Q: What does r2SCAN+rVV10//rev-vdW-DF2 give for SiH2I2 adsorbed on Si-terminated Mo3Si(110) precovered with 3.0 CO per nm² (1.35 nm² cell) (remark: the same calculation in rev-vdW-DF2 missed its lab check on clean surfaces; it may split as it lands)?
A: The adsorption energy ΔE_ads (exothermic negative) is -1.89 eV.

Task: estimate the r2SCAN+rVV10 result for F adsorbed on clean Au(100), coverage 8.9 nm⁻² (1.34 nm² supercell) (remark: a rebuilt layer, which a real surface needn't reach; from a provisional projection).
Answer: mean ICOHP before the modification step for the back bonds to gold that remain intact, at a lifted surface gold atom bonded to 2 of the added fluorine atoms -0.83 eV and ICOHP_avg of the unbroken back bonds to Au following modification (raised surface Au bearing 2 added F) -0.81 eV

Task: estimate the r2SCAN result for an O atom (bonded to 1 Ga and 2 Zn; 3.27 Å from the defect) at an O vacancy holding one H (charge -1; as H on metal; the missing O was bonded to 3 Ga; nearest metals Ga at 1.5 Å, Ga at 1.9 Å, Ga at 2.0 Å, Zn at 2.5 Å and Zn at 3.4 Å) in amorphous Ga-Zn oxide (Ga:Zn = 1:2) (remark: such values missed their lab check; a learned potential made the glass; it may ionize in a larger cell; metals trap two of the electrons, and in HSE06 such forms are almost never as stable as charge +1).
Answer: C_Q (e²qQ/h) of ¹⁷O 4.61 MHz and η (EFG) 0.23

Q: What does ωB97M-V/SMD//B3LYP-D4 with no outer waters and a literature proton hydration energy give for the reaction [Hf(C4H4O6)(H2O)6]²⁺ ⇌ [Hf(C4H3O6)(H2O)5]⁺ + H2O + H⁺ in aqueous solution (ligand, in any protonation state: L-tartrate) (remark: this method missed its lab check; the method's mean absolute error on like measurements is 4.1 log units)?
A: The pK_a at 25 °C is -5.5 and the standard reaction Gibbs energy at 25 °C is -31.6 kJ/mol.

Task: estimate the r2SCAN+rVV10 result for an N atom (in H3N2; bonded to 2 H and N, and to Ti of the surface) of the adsorbed product of the step N2H4 → NHNH2* + H* (N2H4 dissociates at a bond to H) on bare r-TiO2(110) (rutile phase) (surface coverage 0.87 nm⁻²) (remark: the product may have lower forms).
Answer: r(N-H) 1.02 Å, internuclear distance of the nitrogen-nitrogen bond 1.45 Å, N–Ti(surf) bond length 2.29 Å and perpendicular height above the outermost heavy atom of the adsorbate-free substrate 0.8 Å

Q: What does PBEsol at r2SCAN's lattice give for Sn-site Si (Si(Sn)) in rutile SnO2 (space group P4_2/mnm, tetragonal) (q = 0, D2h)?
A: The mean Si–O distance (defect Si to 6 O neighbours) is 1.855 Å.

Q: What does PBE0-D3(BJ) on r2SCAN+rVV10 geometries give for the reaction Si-Si + HCl → Si-Cl + H-Si of one molecule with one Si-Si bond in silicon-rich hydrogenated amorphous silicon nitride (SiN:H) with 13% H (modelled as Si52N56H16) (at one 2.28 Å bond picked as typical, with the attacked Si bonded to 2 N and 2 Si, and the leaving Si to 2 N and 2 Si at angles of 86°, 102° and 119° to the bond) (remark: the glass is a bond-switching model; the attacked bond doesn't fully break)?
A: The calculated product-state energy gap of the cell at the Gamma point is 3.93 eV.

Q: What does ωB97M-V/SMD//B3LYP-D4 with 12 explicit outer waters give for the aqueous [TiCl3(H2O)3]⁺/[TiCl3(H2O)3] redox couple (remark: the method's mean absolute error on like measurements is 0.19 V)?
A: The standard reduction potential vs. SHE is 0.76 V.

Q: What does r2SCAN give for vacancy-mediated migration of Sb in trigonal Nb2N (space group P-31m, trigonal) (Nb-site substitutional–vacancy pair, vacancy also on the Nb site) (remark: not checked against measurements; activation energies built on it missed their lab check)?
A: The Em in the (001) plane is 4.10 eV, the upper bound on the barrier to 3D long-range migration, Em is 4.43 eV and the highest transition-state energy among the impurity hops, referenced to the ground-state impurity–vacancy complex is 4.10 eV.

Q: What does HSE06 give for Sn on Hf's site in HfSiO4 (space group I41/amd) (charge +1, spin 1/2, about C1 symmetry, nucleus: Hf with 8 O at 2.05 to 2.28 Å, 2.12 Å from the atom with the most spin)?
A: The site spin magnetisation (Voronoi-cell integration) is -0.013 electrons, the p-projected spin magnetization within the atom's PAW sphere is -0.001 electrons and the d-orbital spin population in the atom's PAW sphere is -0.012 electrons.

Task: estimate the DD-r2SCAN result for C-site B adjacent to Si-site Mg (B(C)–Mg(Si)) in 4H-SiC (on the quasi-cubic site of C and the quasi-cubic site of Si, net spin 1 μB at charge +2 and 2 μB at charge +1) (remark: it has rearranged away from the named sites; one charge is never the lowest (negative U); the same atoms are lower as another defect; such values missed their lab check).
Answer: lattice relaxation energy in charge state +2, starting from the relaxed structure of charge state +1 0.45 eV, Huang–Rhys factor for lattice relaxation after the charge-state change +1 → +2, evaluated in charge state +2 9.7, energy of the effective phonon mode at charge +2, 1D configuration coordinate for the +2/+1 transition 40 meV, lattice relaxation energy in charge state +1, starting from the relaxed structure of charge state +2 0.48 eV, Huang–Rhys factor for lattice relaxation after the charge-state change +2 → +1, evaluated in charge state +1 10 and energy of the effective phonon mode at charge +1, 1D configuration coordinate for the +2/+1 transition 41 meV

Task: estimate the r2SCAN result for interstitial O near the interface of amorphous ZrO2 on amorphous Al2O3 (1.5 Å into the amorphous Al2O3 from interface 1, bonded to 1 Al + 3 Zr at charge +2, bonded to 3 Al + 1 Zr at charge -2) (remark: one site in one model; the glass itself may hold the carrier; includes a wider rearrangement of the stack; not converged with the cell's size; the same calculation in HSE06 missed its lab check).
Answer: ε(0/-2) − E_VBM, a-ZrO2 0.77 eV

Q: What does DD-r2SCAN give for Ga-site Al adjacent to a N vacancy defect (Al(Ga)–Vac(N)) in wurtzite GaN (space group P6_3mc, hexagonal) (spin magnetic moments of 1 and 0 μB in charge states +2 and +1, respectively) (remark: one charge is never the lowest (negative U); the pair isn't bound at some charges; such barriers missed their lab check, and real ones can be far lower)?
A: The nonradiative electron capture barrier in the Marcus approximation, charge state +2 before capture is 1.11 eV, the classical h⁺ capture barrier (CCD curve crossing, q_initial = +1) is 0.01 eV and the Marcus barrier for hole capture in charge state +1 is 0.01 eV.

Task: estimate the rev-vdW-DF2 result for SiH3/Rh(211) with 1.7 acac nm⁻² preadsorbed (1.78 nm² cell, acac: acetylacetonate) (remark: this method missed its lab check on clean surfaces; an adsorbed state may be short-lived; a bond is so stretched that an adsorbate may be little more than its pieces; the clean surface was searched harder than the layer; the clean surface's cell may differ in width).
Answer: weakening of adsorption relative to the clean surface (positive if weaker) 0.10 eV

Q: What does HSE06 give for N on O's site near the interface of amorphous Al2O3 on amorphous InGa3Zn2O8 (0.2 Å into the amorphous InGa3Zn2O8 from interface 1, at a site bonded to 1 Al + 1 Ga + 1 Zn) (remark: one site in one model; a metastable level; the glass itself may hold the carrier; includes a wider rearrangement of the stack; not converged with the cell's size; this method missed its lab check; includes rebonding)?
A: The vertical defect level above the valence band edge of amorphous InGa3Zn2O8, charge state +1 to +2 is 0.11 eV, the relaxation energy after the vertical transition from charge +1 to +2 is 2.32 eV and the ΔQ between the relaxed geometries of charge states +2 and +1 is 19.5 amu^½ Å.

Task: estimate the rev-vdW-DF2 result for 4-layer GaS with AbbA CaaC AccA CaaC stacking (stacking listed bottom to top, anions in uppercase) (remark: not checked against measurements).
Answer: interlayer gap d between layers 1 and 2 from the bottom, measured between facing atomic planes 3.123 Å, interlayer gap d between layers 2 and 3 from the bottom, measured between facing atomic planes 3.155 Å and interlayer gap d between layers 3 and 4 from the bottom, measured between facing atomic planes 3.161 Å

Q: What does r2SCAN give for vacancy-mediated migration of Nb in cubic RuSi (space group Pm-3m, cubic) (Ru-site substitutional–vacancy pair, vacancy also on the Ru site)?
A: The net atomic charge of Nb from Bader analysis, lowest-energy state is 0.70 e, the m_Nb, lowest-energy state is 0 μB, the relaxation volume Ω_rel of the lowest-energy state is 0.1 Å3, the shortest Nb–Si interatomic distance in the most stable configuration is 2.55 Å and the shortest Nb–Ru interatomic distance in the most stable configuration is 2.96 Å.

Q: What does HSE06 ΔSCF on r2SCAN+rVV10 geometries give for an N atom (in C12H29N3Ta; bonded to 2 C and Ta; one of 2 alike) of the adsorbed product of the step O-H* + Ta(NtBu)(NEt2)3 → O-Ta(NtBu)(NEt2)2* + HNEt2 on amorphous Ta2O5 with 4.7 OH per nm² (coverage 0.79 per nm²) (remark: its lab check passed, but had no case like this; one small patch, and a learned potential made the glass; the surface is metastable, as it has a lower form; the product may have lower forms)?
A: The EB(N 1s) (adsorbate-free surface E_vac = 0, calibrated to one experimental line) is 401.81 eV.

Q: What does B3LYP-D4/C-PCM give for the aqueous cleavage of the Si-Si bond of SiF3-SiH3 (a cluster model of silicon) by water (helped by H3PO4) (3 further explicit waters, etchant at 1 mol/L, associative path) (remark: this method missed its lab check)?
A: The Gibbs energy change at 25 °C on going from the structure at the foot of the ωB97M-V barrier to the one at its top is 125.3 kJ/mol.

Task: estimate the LC-ωPBE-D3(BJ)/SMD//B3LYP-D4 result for the aqueous cleavage of the Ti-N bond of Ti(NH2)3-NHTi(NH2)3 (a cluster model of a nitrogen-rich nitride of Ti) by H2O2 (keeping its O-O bond) (explicit solvation by 3 further H2O, 1 mol dm⁻³ etchant, mechanism in which the metal first coordinates the new ligand) (remark: this method missed its lab check; includes the metal's uptake of water; the metal may hold too few waters; forms with a further bridge, which can be much lower, were left out).
Answer: ΔG(isolated reactants → Ti–N cleavage TS4) at 25 °C -466.9 kJ/mol

Q: What does r2SCAN-D4/SMD//B3LYP-D4 give for the aqueous cleavage of the Si-H bond of Si(CH3)3-H (a cluster model of hydrogen-rich SiC or SiCO) by water (3 further explicit waters, in pure water, direct path with no adduct) (remark: this method missed its lab check)?
A: The reactant-complex free energy at 25 °C, referenced to the free reactants is 19.3 kJ/mol, the Gibbs free energy of the first transition state (Si-O bond formation and Si-H bond cleavage) relative to the separated reactants at 25 °C is 153.8 kJ/mol, the G(intermediate) − G(separated reactants) at 25 °C (bond broken, new group on the center) is 141.2 kJ/mol, the G_rel of the 2nd TS (H transfer, 25 °C, reference: reactants at infinite separation) is 150.5 kJ/mol and the G(product complex) − G(separated reactants) at 25 °C is -63.7 kJ/mol.

Task: estimate the r2SCAN+rVV10 result for Zn substituting for Al at the coincidence interface of Al-terminated θ-CuAl2(001) with two sheets of graphene (1 solute per 1.08 nm², 3:20 surface-cell coincidence, twist 15°, graphene strain 3.5% and -0.4%) (remark: the same calculation in r2SCAN missed its lab check; an idealized interface, with no sites tried inside the graphene).
Answer: change in Griffith work of interfacial separation per solute atom (Rice-Wang, negative if embrittling), solute on the CuAl2 fracture surface -0.01 eV and solute effect on work of separation, ΔW_sep per unit area, solute on the CuAl2 cleavage surface 0.00 J/m^2

Task: estimate the RPBE-D3(0) on r2SCAN+rVV10 geometries result for one S atom on free-standing monolayer H-phase WSe2 with the closest cross-face pair of Se vacancies (remark: barely checked against measurements).
Answer: binding energy at the most stable site (relative to the free atom, positive if bound) 5.54 eV and ΔE vs a pristine-sheet adatom (deepest site) -3.86 eV

Task: estimate the binary-encounter-Bethe (BEB) theory on G0W0 levels//ωB97X-D3(BJ) result for gaseous MoO2(NH2) (name: amidodioxomolybdenum) (remark: not checked against measurements).
Answer: total electron-impact ionization cross section at the peak 10.6 Å² and electron energy at the ionization cross section maximum 86 eV

Task: estimate the LAK on r2SCAN geometries result for an In atom (bonded to 6 O; 3.93 Å from the defect) at an O vacancy (charge +2; the missing O was bonded to 3 In and 1 Ga; nearest metals In at 2.4 Å, In at 2.5 Å, Ga at 2.7 Å, In at 2.7 Å and Ga at 3.2 Å) in indium gallium oxide (amorphous, 1 In per 1 Ga) (remark: such values missed their lab check, which had only other elements; a learned potential made the glass; the structure isn't a minimum in HSE06).
Answer: C_Q(¹¹⁵In) 120 MHz

Q: What does r2SCAN-D4/SMD//B3LYP-D4 give for the aqueous cleavage of the Si-O bond of Si(OH)3-OSi(NH2)3 (a cluster model of silicon oxynitride) by F⁻ (3 further explicit waters, etchant at 1 mol/L, associative path) (remark: this method missed its lab check)?
A: The activation free energy at 25 °C (largest rise from the reactants or any earlier minimum) is 49.2 kJ/mol and the per-bond log10 TST rate (rate in s⁻¹) for 1 M etchant at T = 25 °C is 4.2.

Q: What does binary-encounter-Bethe (BEB) theory on Hartree-Fock orbitals with an ωB97M-V threshold give for gaseous MoHF2 (name: difluorohydridomolybdenum) (remark: not checked against measurements)?
A: The total electron impact ionisation cross-section at 10 eV is 0.0256 Å² and the total electron impact ionisation cross-section at 12 eV is 0.163 Å².

Task: estimate the RPBE//rev-vdW-DF2 result for the reaction cyclo[C(CH)CCCHCH]* → cyclo[CCCCHCH]* + CH* on Al-terminated D023-ZrAl3(110) (remark: not checked against measurements).
Answer: reaction energy at infinite separation of the adsorbed species 0.61 eV

Q: What does DD-r2SCAN give for a native Si interstitial (Si(i)) in c-Si (spin magnetic moments of 0 and 1 μB in charge states +2 and +1, respectively) (remark: one charge is never the lowest (negative U))?
A: The (2+/1+) level relative to the valence band maximum is 0.61 eV and the (2+/1+) level's depth below the conduction band minimum is 0.54 eV.

Task: estimate the rev-vdW-DF2 result for an ordered monolayer of the carboxylic acid C19H38O2 (R-COOH → RCOO* + H*, R = octadecyl, H* on a surface anion) on pristine (110) surface of rutile GeO2 (packing density 2.8 molecules/nm², 1 per supercell) (remark: this kind of calculation missed its lab check; sensitive to the slab's thickness).
Answer: SAM thickness (uncoated surface's top atom to molecules' top atom, H atoms excluded) 13.0 Å

Task: estimate the r2SCAN result for an O atom (bonded to 3 In; 3.62 Å from the defect) at an O vacancy holding one H (charge -1; as H on metal; the missing O was bonded to 3 In and 1 Zn; nearest metals In at 1.7 Å, Zn at 1.7 Å, In at 2.1 Å, In at 2.5 Å and Ga at 3.6 Å) in glassy InGaZnO4 (remark: not checked against measurements; a learned potential made the glass; it may ionize in a larger cell; metals trap two of the electrons, and in HSE06 such forms are almost never as stable as charge +1; without the cell's charged background, about 0.2 eV higher per unit of positive charge; with the core hole its sign may differ).
Answer: O 1s binding energy shift without final-state effects, relative to the O average in the defect-free film -0.56 eV and change in the atom's initial-state O 1s binding energy on introducing the defect -0.14 eV

Q: What does r2SCAN give for an O atom (bonded to 1 In, 1 Ga and 2 Zn at 1.90 to 2.12 Å) in amorphous phase of In-Ga-Zn-O with 2:1:2 cation stoichiometry (pristine structure from quench run 6) (remark: such values missed their lab check; a learned potential made the glass)?
A: The C_Q (e²qQ/h) of ¹⁷O is 2.16 MHz and the η (EFG) is 0.13.